Computed values

La(SeO3)F [P21/c] by r2SCAN => m*_DOS (electrons) 5.0 m_0, Nc at 300 K 2.8e+20 per cm³, energy distance from the lowest conduction band to the next 0.00 eV, hole effective mass mh* 5.1 m_0, hole density-of-states effective mass 9.5 m_0, valence-band effective DOS at 300 K 7.3e+20 per cm³
CsNiGaF6 [Imma] by HSE06 => magnitude of the largest Ni magnetic moment within atomic spheres 1.76 μ_B